Calculations on MgZnO₂ [No. 8] (biaxially strained by -0.75% in the (001) plane) with DFT-LDA yield a strain energy E_s of 0.731 meV atom⁻¹ and an average in-plane stress (tensile positive) of -1.377 GPa. With r2SCAN meta-GGA, we obtain for high-temperature clinoenstatite (magnesium metasilicate) (biaxially strained by -1.5% in the (001) plane) a strain energy E_s of 3.387 meV atom⁻¹ and an average in-plane stress (tensile positive) of -3.070 GPa. With GGA-PBEsol, we obtain for ScAlIn₂N₄ [No. 10] (biaxially strained by +1% in the (001) plane) a strain energy E_s of 2.844 meV atom⁻¹ and an average in-plane stress (tensile positive) of 4.232 GPa. With EAM (force field), we obtain for Zr₆Au₂Cu [No. 12] (+1.2% [010]/[100] shear strain) (remark: doubtful: it relaxed to a cell whose proportions differ from the given one's by over 8%) a strain energy E_s of 0.092 meV atom⁻¹ and a τ of 0.116 GPa. Calculations on TiMoCo₆ [No. 187] (biaxially strained by +2.4% in the (0001) plane) with EAM (force field) yield a strain energy E_s of 12.37 meV atom⁻¹ and an average in-plane stress (tensile positive) of 6.306 GPa. With LAK, we obtain for SnSi₃C₄ [No. 156] (biaxially strained by +3% in the (0001) plane) a strain energy E_s of 30.40 meV atom⁻¹ and an average in-plane stress (tensile positive) of 13.00 GPa. Calculations on Nb₂AsP [No. 7] (uniaxial strain ∥ [001]: +1.5%, transverse dimensions constant) with GGA-PBEsol yield a strain energy E_s of 3.251 meV atom⁻¹ and a uniaxial normal stress (compression negative) of 4.164 GPa. With MACE-MPA-0 (machine-learned potential), we obtain for ScN [Fm-3m] (+2% uniaxial strain along [111], other dimensions held) a strain energy E_s of 6.009 meV atom⁻¹ and a uniaxial normal stress (compression negative) of 8.288 GPa.